freestanding ZrO2 membrane with (100) faces and 6 cation layers, derived from the centrosymmetric Pbcn polymorph, clean surfaces, biaxial strain ε = -1.5%, indices of the 5.0 × 5.6 × 5.2 Å bulk cell; r2SCAN on r2SCAN+rVV10 geometries (remark: not checked against measurements; the Pbcn crystal isn't quite a minimum; the film left that phase as it relaxed, and what it became depends on the search); surface excess energy per unit area, averaged over both sides and referenced to the equally strained crystal 1.354 J/m^2; energy difference ΔE relative to the undeformed monoclinic (P21/c) bulk crystal 532.5 meV per cation; absolute value of the vacuum-level discontinuity across the film 0.01 eV
HfO2 film on the In-terminated InAs(001) substrate, Hf atom (bonded to 7 O at 1.98 to 2.21 Å; 5.9 Å into the amorphous HfO2 from the interface) in a stack; HSE06 ΔSCF (remark: atoms' shifts narrowly missed their lab check; one small model of the interface; the frozen core made Hf's shifts 21% too large in test molecules); Hf 4f binding energy shift relative to the average inside the amorphous HfO2 0.01 eV
interstitial H in amorphous In-Ga-Zn oxide (In:Ga:Zn = 3:1:2), mean over sites, Fermi level at the conduction band minimum, against ½H2; HSE (remark: a learned potential made the glass; not checked against measurements; some of its traps are shallow in r2SCAN, and may ionise in a larger cell); formation energy in charge state -1 0.89 eV
amorphous In-Ga-Zn oxide (In:Ga:Zn = 4:2:3), O atom (bonded to 2 In and 2 Zn at 2.03 to 2.26 Å), defect-free, quenched sample 4; LAK on r2SCAN geometries (remark: such values missed their lab check; a learned potential made the glass); NQCC C_Q for ¹⁷O 2.23 MHz
P42/nmc-phase Hf0.5Zr0.5O2 with 6.25% Al and 3.12% Si cation substitution, compensated by vacancies on 1.56% of the O sites, fully relaxed, single Zr15Hf14Al2SiO63 SQS; HSE (remark: the same calculation in r2SCAN+rVV10 missed its lab check; the tetragonal cell is distorted, and is tetragonal only on average); average clamped static dielectric constant 31.7; smallest principal component of the clamped static dielectric tensor 19.7; intermediate principal value of the clamped static dielectric tensor 33.6; ε_max^S (static, largest principal value) 41.9
gas-phase dissociation MoO2Cl2(py) → MoOCl2(py) + O, py: pyridine; ωB97M-V//ωB97X-D3(BJ) (remark: not checked against measurements; a ground state's spin is unsure); bond dissociation energy D_0 5.20 eV
Ba-doped m-HfO2 (P21/c), 3.12 cat% Ba, with 1.56% compensating O vacancies, lattice-matched to the polar phase's (111) plane under 0% biaxial strain, own minimum-energy orientation, cation disorder from a single Hf31BaO63 SQS; GGA-PBEsol (remark: not checked against measurements; the monoclinic phase is strongly distorted); pseudocubic short-axis length 5.075 Å; intermediate edge length of the pseudocubic cell 5.158 Å; longest pseudocubic lattice parameter 5.409 Å
Rh (Fm-3m), uniaxial deformation normal to the (100) planes, Poisson effect suppressed; GGA-PBEsol (remark: not checked against measurements; in r2SCAN an instability sets in before the peak); theoretical strength in uniaxial strain, taken at the first true-stress peak 45.4 GPa; critical engineering strain εc at peak tensile stress 24 %
amorphous In-Zn oxide (In:Zn = 1:5), O atom (bonded to 4 Zn at 1.94 to 2.24 Å), defect-free, quenched sample 2; HSE06 on r2SCAN geometries (remark: such values missed their lab check; a learned potential made the glass); NQCC C_Q for ¹⁷O 3.10 MHz
silver atom replacing aluminum at the Σ3 [1-10](112) symmetric tilt grain boundary in NiAl of CsCl type, substitutional at an Al site 3.6 Å from the GB plane, one solute per 0.80 nm²; r²SCAN (remark: not checked against measurements); ΔE_seg from a substitutional site in bulk NiAl (negative = attractive) 0.00 eV
reaction Ni(dmap)2* → Ni(CH3N(CH2)CH2CH(CH3)O)(dmap)* + H* on Ni-terminated δ-Ni2Si(100) (axes b < a < c), dmap: 1-dimethylamino-2-propoxide; optB88-vdW//rev-vdW-DF2 (remark: the same calculation in rev-vdW-DF2 missed its lab check); transition-state energy relative to the adsorbed reactant 1.19 eV; energy of the activated complex relative to the reactant in the gas phase -1.62 eV
gas-phase ligand-exchange reaction WF6 + Al(C2H5)3 → W(C2H5)F5 + Al(C2H5)2F; transition-state theory with Eckart tunneling on PBE0-D3(BJ)//ωB97X-D3(BJ) (remark: not checked against measurements); log₁₀[k∞(100 °C)/(cm³ molec⁻¹ s⁻¹)] -18.2; log₁₀[k∞(200 °C)/(cm³ molec⁻¹ s⁻¹)] -17.6; log₁₀[k∞(300 °C)/(cm³ molec⁻¹ s⁻¹)] -17.1; log₁₀[k∞(400 °C)/(cm³ molec⁻¹ s⁻¹)] -16.8